First-principles data

Q: What does G0W0@ωB97X-D3(BJ)//ωB97X-D3(BJ) give for gaseous MoMeCl (name: chloro(methyl)molybdenum) (remark: not checked against measurements)?
A: The binding energy of occupied level 7 (counted from the highest, with levels of like energy grouped) is 11.7 eV, the binding energy of occupied level 8 (counted from the highest, with levels of like energy grouped) is 12.2 eV, the binding energy of occupied level 9 (counted from the highest, with levels of like energy grouped) is 12.4 eV, the binding energy of occupied level 10 (counted from the highest, with levels of like energy grouped) is 14.2 eV, the binding energy of occupied level 11 (counted from the highest, with levels of like energy grouped) is 21.9 eV and the binding energy of occupied level 12 (counted from the highest, with levels of like energy grouped) is 23.7 eV.

Task: estimate the rev-vdW-DF2 result for an ordered monolayer of the carboxylic acid C11H5F17O2 (R-COOH → RCOO* + ½ H2, R = 1H,1H,2H,2H-perfluorodecyl) on Al(111) (clean surface) (coverage 3.63 molecules nm⁻², 1 per surface cell) (remark: not checked against measurements).
Answer: work function of the uncoated surface 4.30 eV

Task: estimate the rev-vdW-DF2//r2SCAN+rVV10 result for initially bare rutile GeO2(110), after replacing 8.4 O per nm² by S (1.07 nm² supercell) (remark: a rebuilt layer, which a real surface needn't reach; sensitive to the slab's thickness).
Answer: shift of the vacuum level from the unmodified surface (against the potential deep in the slab) -0.03 eV

Task: estimate the HSE06-D3(BJ)//r2SCAN+rVV10 result for the reaction NH3(g) → NH2* + H* (dissociative adsorption; NH2 goes to the Ga atom and H to the P atom) at two bonded surface atoms (bare Ga and bare P) on clean (110) GaP (cell area 1.25 nm²) (remark: r2SCAN+rVV10 missed its lab check on barriers).
Answer: activation barrier (from the adsorbed state) 2.05 eV, transition-state energy (relative to the separated reactants) 0.59 eV and reverse barrier 1.10 eV

Q: What does r2SCAN give for a Ga atom (neighbours O at 1.89, 1.90, 1.92 and 1.92 Å; H at 1.74 Å; nearest metal In at 2.97 Å; 1.74 Å from the defect) at interstitial H (charge -1; as H on metal; nearest metals Ga at 1.7 Å, In at 1.9 Å, Ga at 2.9 Å, Ga at 3.0 Å and In at 3.5 Å) in amorphous In-Ga-O with In:Ga = 1:1 (remark: such values missed their lab check; a learned potential made the glass; usually not the lowest form at this charge)?
A: The quadrupole coupling C_Q of ⁷¹Ga is 9.7 MHz and the field-gradient asymmetry η is 0.34.

Q: What does LDA give for perovskite-phase SrHfO₃ with Ce occupying 1 of the Hf sites in 8 formula units (SG P-1, σij = 0, pseudocubic a ≤ b ≤ c) (remark: the same calculation in r2SCAN+rVV10 missed its lab check)?
A: The soft-mode frequency along a is 121 cm-1, the soft-mode frequency along b is 215 cm-1, the soft-mode frequency along c is 190 cm-1, the soft-mode share of the ionic permittivity along a is 0.14, the soft-mode share of the ionic permittivity along b is 0.11 and the soft-mode share of the ionic permittivity along c is 0.15.

Task: estimate the dielectric-dependent range-separated hybrid r2SCAN result for Ga-site Pb in free-standing GaS single layer (remark: such values missed their lab check).
Answer: transition level above valence band (+1/0) 2.21 eV, transition level below conduction band (+1/0) 2.08 eV, transition level relative to the vacuum level (+1/0) -5.12 eV, transition level above valence band (0/-1) 2.80 eV, transition level below conduction band (0/-1) 1.49 eV and transition level relative to the vacuum level (0/-1) -4.53 eV

Task: estimate the HSE06 on r2SCAN geometries result for a Zn atom (bonded to 4 O at 1.96 to 2.03 Å) in amorphous multicomponent oxide with In, Ga and Zn cations in a mole ratio of 2:3:1 (defect-free quenched configuration #3) (remark: such values missed their lab check; a learned potential made the glass; the sign means little, as η is near 1).
Answer: quadrupole coupling C_Q of ⁶⁷Zn -12.1 MHz

Task: estimate the r2SCAN+rVV10 result for the reaction B-C + CH3OH → B-OCH3 + H-C of one molecule with one B-C bond in amorphous SiBCN (hydrogen content 8 at.%, cell composition Si₂₈B₂₄N₅₄C₈H₁₀) (at one 1.6 Å bond picked as typical, with the attacked B bonded to 2 N and 1 C, and the leaving C to 4 B at angles of 108°, 118° and 119° to the bond, with the molecule beside it, before it reacts) (remark: the glass is a bond-switching model).
Answer: Bader charge of the attacked B 2.16 e, Bader charge of the leaving C -2.48 e, Bader charge of the molecule's O -1.19 e and Bader charge of the transferred H 0.61 e

Task: estimate the harmonic transition-state theory on RPBE//rev-vdW-DF2 result for Ir–F bond scission of IrF* to Ir* + F* over Ir(100).
Answer: log10 of the forward rate constant in s⁻¹ (200 °C) -3.8, log10 of the forward rate constant in s⁻¹ (300 °C) -1.0, log10 of the forward rate constant in s⁻¹ (400 °C) 1.1 and log10 of the backward rate constant in s⁻¹ (300 °C, per site at unit coverages) 9.9

Q: What does PBE0-D3(BJ)/SMD//B3LYP-D4 give for the aqueous In(OH)₂(H₂O)-PH₂ + HF reaction (In–P cleavage, InP cluster model) (6 additional explicit waters, etchant concentration 1 mol/L, via initial coordination of the entering group to the metal) (remark: this method missed its lab check; includes the metal's uptake of water; the metal may hold too few waters)?
A: The Gibbs energy of the reactant complex relative to the separated reactants (25 °C) is -35.7 kJ/mol, the Gibbs energy of the first transition state relative to the separated reactants (H transfer, 25 °C) is 33.7 kJ/mol, the Gibbs energy of the first intermediate relative to the separated reactants (with the bond whole and no new group other than water on the metal, 25 °C) is 10.7 kJ/mol, the Gibbs energy of the second transition state relative to the separated reactants (In-F forms and In-O breaks, 25 °C) is 39.5 kJ/mol, the Gibbs energy of the second intermediate relative to the separated reactants (with the bond whole and a new group other than water on the metal, 25 °C) is -2.3 kJ/mol and the Gibbs energy of the product complex relative to the separated reactants (25 °C) is 0.9 kJ/mol.

Task: estimate the rev-vdW-DF2 result for the reaction Rh(acac)(cod)* → Rh(cod)* + acac* on Rh(111) precovered with 11.4 Al per nm² (1.57 nm² cell, acac: acetylacetonate, cod: 1,5-cyclooctadiene) (remark: the layer has a lower arrangement that the search missed; the search may have missed a lower arrangement of the layer).
Answer: Rh-O distance in the transition state (breaking bond) 3.22 Å, magnitude of the transition state's imaginary frequency (rigid slab) 59 cm-1, net Bader charge on the adsorbate in the transition state -3.81 e and zero-point correction to the forward barrier -0.02 eV

Task: estimate the r2SCAN with HSE06 band edges result for Mnᵢ in c-boron nitride (remark: a lower state may be missing; an unsure finite-size correction; such peaks were too low in GaN).
Answer: emission peak if radiative (electron capture at charge +2) 3.94 eV

Task: estimate the r2SCAN+rVV10 result for a single S adatom on bare CoSi2(111), ending in a Si-Co-Si trilayer (remark: this method missed its lab check on barriers).
Answer: hopping diffusion barrier in the easiest direction 0.242 eV

Q: What does r2SCAN with HSE06 band edges give for Li_Zr in polar orthorhombic zirconium dioxide (under the most favourable growth conditions for the dopant, Δμ_Li = -2.74 eV and Δμ_Zr = -8.99 eV relative to the elemental phases) (remark: not checked against measurements)?
A: The formation energy with Fermi level at valence band top (charge +2) is 2.52 eV.

Q: What does PBEsol give for a 2-atom Sn cluster on monolayer MoSe2 (lowest form found, unreacted with the surface) (remark: the same calculation in r2SCAN+rVV10 missed its lab check; the program warned about an electronic state)?
A: The binding energy per atom against free atoms (positive if bound) is 2.08 eV.

Q: What does r2SCAN+rVV10 give for polar orthorhombic (Pca21) ZrO₂ with Sc on 12.5% of the cation sites and compensating vacancies on 3.12% of the O sites (epitaxially strained to the (001) plane of the polar phase at 0% biaxial strain, in its own lowest-energy orientation, single Zr₂₈Sc₄O₆₂ SQS) (remark: not checked against measurements)?
A: The shortest edge of the pseudocubic cell is 5.064 Å, the middle edge of the pseudocubic cell is 5.103 Å and the longest edge of the pseudocubic cell is 5.232 Å.

Task: estimate the r2SCAN+rVV10 result for the band of the umbrella of CH3 bonded to O (2 modes per cell) at the reacting site after the step N-H* + Si(nPr)(OMe)3 → N-Si(nPr)(OMe)2* + MeOH on β-Si₃N₄(0001) with NH₂ and NH coverages of 6.0 and 6.0 nm⁻² (1.5 nm² surface cell) (remark: such values missed their lab check in r2SCAN+rVV10; the product may have lower forms).
Answer: harmonic wavenumber of the band's lowest mode 1464 cm-1 and harmonic wavenumber of the band's highest mode 1470 cm-1

Task: estimate the r2SCAN on HSE06 geometries result for the V_O–La_Al pair in alpha-aluminum oxide (charge -1, spin 1/2, about C1 symmetry, nucleus: O with 3 Al at 1.79 to 1.90 Å and 1 La at 2.45 Å, 2.45 Å from the atom with the most spin) (remark: in a test radical the isotropic part was over 25% off the all-electron value).
Answer: isotropic ¹⁷O hyperfine coupling a -35.1 MHz and axial ¹⁷O hyperfine coupling b (A∥ = a + 2b) -5.18 MHz

Task: estimate the rev-vdW-DF2 result for solid Sr(C14H23)2(thf) (C14H23 has SMILES CC(C)c1cc(C(C)C)c(C(C)C)[cH-]1) (molecular crystal, space group C2/c, Z = 2 in the primitive cell) (remark: this method missed its lab check on differences between like compounds).
Answer: change in zero-point energy on sublimation -5.8 kJ/mol

Task: estimate the optB88-vdW//rev-vdW-DF2 result for the SiH₂Cl₂* → SiH₂Cl* + Cl* step on NiSi(111) with Ni/Si termination and a dmap precoverage of 1.9 nm⁻² (1.54 nm² cell, dmap: 1-dimethylamino-2-propoxide) (remark: the same calculation in rev-vdW-DF2 missed its lab check on clean surfaces' barriers; an adsorbed state may be short-lived; only a state on top of the layer, and a chemisorbed one may have been missed; the layer has a lower arrangement that the search missed; the barrier may be too high, as the path starts above the reactants' lowest state; only an estimate, as no saddle converged).
Answer: activation barrier from the adsorbed reactant 0.58 eV

Task: estimate the PBEsol ΔSCF on r2SCAN+rVV10 geometries result for a C atom (in C9H24N3O3Zr; bonded to 2 H, N and C; one of 2 alike) of the adsorbed product of the step O-Zr(NEtMe)3* + O3 → O-Zr(NEtMe)2(NMeCHMe-OOOH)* (earlier: Zr(NEtMe)4 binds at O-H and loses NEtMe as HNEtMe) on hydroxylated α-cristobalite SiO₂(101) (single silanols, 4.9 OH/nm²) (surface coverage 0.61 nm⁻²) (remark: its lab check passed, but had no case like this; the product may have lower forms).
Answer: core-level C 1s binding energy (from the vacuum level of the adsorbate-free surface, calibrated to one measured line) 290.72 eV

Task: estimate the r2SCAN on HSE06 geometries result for Si on Hf's site next to interstitial Li in monoclinic HfO2 in P21/c (charge 0, spin 1/2, about C1 symmetry, nucleus: Hf with 7 O at 2.04 to 2.24 Å, 3.37 Å from the atom with the most spin) (remark: this charge is never the stable one; the isotropic part lacks core polarization).
Answer: isotropic ¹⁷⁷Hf hyperfine coupling a 12.9 MHz and axial ¹⁷⁷Hf hyperfine coupling b (A∥ = a + 2b) 0.88 MHz

Task: estimate the r2SCAN result for a Ga atom (bonded to 4 O; 2.88 Å from the defect) at interstitial H (charge -1; as H on metal; nearest metals Ga at 1.6 Å, Ga at 1.6 Å, Ga at 2.9 Å, Ga at 3.0 Å and Ga at 3.3 Å) in amorphous Ga-Zn-O with Ga:Zn = 5:1 (remark: not checked against measurements; a learned potential made the glass; usually not the lowest form at this charge; without the cell's charged background, about 0.2 eV higher per unit of positive charge; with the core hole its sign may differ).
Answer: initial-state Ga 1s binding-energy shift (relative to its element's mean in the defect-free film) 0.06 eV and initial-state Ga 1s binding-energy shift (relative to the same atom without the defect) -0.13 eV

Task: estimate the HSE06 on r2SCAN+rVV10 geometries result for polar orthorhombic ZrO₂ with Ti substituting for 12.5% of the cations (epitaxially strained to the (111) plane of the polar phase at +2% biaxial strain, in its own lowest-energy orientation, single Zr₂₈Ti₄O₆₄ SQS) (remark: not checked against measurements; the polar phase is strongly distorted; the best-oriented polar phase is strongly distorted).
Answer: highest filled level relative to the polar Pca21 film's (aligned at the anions) 0.00 eV and lowest empty level relative to the polar Pca21 film's (aligned at the anions) 0.00 eV

Q: What does HSE06 on r2SCAN geometries give for Hg on Zn's site at the threading edge (a-type) dislocation in ZnO in P63mc (Burgers vector 1/3⟨11-20⟩, line along [0001], glide plane (1-100), core structure: 8 ring, one defect per 10.4 Å of line) (remark: the same calculation in r2SCAN missed its lab check in Si)?
A: The binding energy to the dislocation (positive if they attract, charge 0) is 0.93 eV.

Task: estimate the LC-ωPBE-D3(BJ)/SMD//B3LYP-D4 result for the aqueous-phase H₂O₂/HF oxidation of the Si–Si bond in a SiF₃-SiH₃ cluster representing silicon (3 additional explicit water molecules, 1 M preassociated etchant, stepwise oxidation) (remark: this method missed its lab check).
Answer: Gibbs energy of the reactant complex relative to the separated reactants (25 °C) 31.1 kJ/mol, Gibbs energy of the first transition state relative to the separated reactants (Si-O forms and 2 H transfers, 25 °C) 33.2 kJ/mol, Gibbs energy of the intermediate relative to the separated reactants (adduct, 25 °C) 33.5 kJ/mol, Gibbs energy of the second transition state relative to the separated reactants (2 Si-O bonds form, Si-Si breaks, O-O breaks and H transfer, 25 °C) 81.7 kJ/mol and Gibbs energy of the product complex relative to the separated reactants (25 °C) -540.7 kJ/mol

Task: estimate the PBE0-D3(BJ)/SMD//B3LYP-D4 result for the aqueous cleavage of the Si-Ge bond of SiH2(GeH3)-GeH3 (a cluster model of SiGe) by HF (no further explicit waters, etchant at 1 mol/L, direct path with no adduct) (remark: this method missed its lab check; ωB97M-V's barriers for Ge and SiGe are far above those from measured etch rates).
Answer: Gibbs energy barrier at 25 °C (largest rise from the reactants or any minimum reached first) 186.6 kJ/mol and log10 of the Eyring rate per bond in s⁻¹ (25 °C, 1 mol/L of etchant) -19.9

Q: What does DD-PBE0 on HSE06 geometries give for Ca on Ga's site next to Mg on Ga's site in wurtzite GaN in P63mc (charge -1, spin 1/2, about Cs symmetry, nucleus: N with 4 Ga at 1.93 to 1.97 Å, 2.9 Å from the atom with the most spin, mean of 2 alike)?
A: The isotropic ¹⁴N hyperfine coupling a is 3.80 MHz, the axial ¹⁴N hyperfine coupling b (A∥ = a + 2b) is 2.89 MHz, the quadrupole coupling eQVzz/h of ¹⁴N is 0.23 MHz and the net spin on the atom (in its Voronoi cell) is 0.051 electrons.

Task: estimate the HSE06 on r2SCAN geometries result for an H atom (of a hydroxyl; nearest O at 0.991 and 1.71 Å; its O has Zn at 2.02 Å (which has 5 O), In at 2.33 Å (5 O), In at 2.33 Å (5 O)) at interstitial H (charge -1; as a hydroxyl; nearest metals Zn at 2.5 Å, In at 2.7 Å, In at 2.8 Å, In at 3.0 Å and Zn at 3.1 Å) in amorphous multicomponent oxide with In, Ga and Zn cations in a mole ratio of 2:1:2 (remark: such values missed their lab check, which had only other elements; a learned potential made the glass; metals trap two of the electrons, and in HSE06 such forms are almost never as stable as charge +1; includes a lasting rearrangement of the glass).
Answer: quadrupole coupling C_Q of ²H 0.220 MHz and field-gradient asymmetry η 0.03

Task: estimate the BEEF-vdW on rev-vdW-DF2 geometries result for an ordered monolayer of the alcohol C4H10O (R-OH → RO* + H*, R = butyl, H* on a surface anion) on bare tetragonal SrTiO3(001), TiO2-ended (remark: not checked against measurements; a small difference, which magnifies errors; at one density or more, protons moved, so the layer isn't quite the equation's product).
Answer: reaction energy per added molecule (on going from 3.30 to 4.95 per nm², negative if favourable) -1.1 eV

Task: estimate the r2SCAN+rVV10 on rev-vdW-DF2 geometries result for an ordered monolayer of the aminosilane C22H49NSi (O-H* + R-SiMe2(NMe2) → O-SiMe2R* + HNMe2, R = octadecyl) on hydroxylated rutile SnO2(110), with 4.7 terminal OH and 4.7 bridging OH per nm² (coverage 3.11 molecules nm⁻², 2 per surface cell) (remark: this kind of calculation missed its lab check; sensitive to the slab's thickness; such changes were mostly too negative).
Answer: change in work function on coating (the step in the vacuum level, with no band bending) -0.42 eV